Simulation summary

r²SCAN shifted to the HSE06 gap run on GdCuS2 [P2_1/c] finished: refractive index at 589 nm (along a) = 3.05, refractive index at 589 nm (along b) = 3.21, refractive index at 589 nm (perpendicular to the ab plane) = 3.24
HSE06 run on TlScP2Se7 [C2] finished: calculated least direct gap = 2.26 eV, calculated band gap with spin-orbit coupling = 2.23 eV, calculated least direct gap with spin-orbit coupling = 2.23 eV